Simulation summary

When Ge on the Al site in cubic ordered In0.25Al0.75P (space group P-43m, no. 215) (an ordered alloy) is calculated with HSE06 hybrid DFT, the Ge–P nearest-neighbour bond length for charge +1 is 2.36 angstrom and the Δr(Ge) from the lattice site, q = +1 is 0.01 angstrom.